Computed values

Crystal, Case, Method, "Shortest interfacial C–Ir bond, adsorbate C to surface Ir [Å]", "Shortest interfacial O–Ir bond, adsorbate O to surface Ir [Å]", Intra-adsorbate C–H bond length [Å], Intra-adsorbate C–O bond length [Å], Intra-adsorbate O–H bond length [Å]
CH2OH adsorbed on a (111) iridium surface already carrying 1.9 acetylacetonate groups per square nanometer, "1.61 nm² cell, acac: acetylacetonate", rev-vdW-DF2, 2.10, 2.19, 1.10, 1.47, 1.01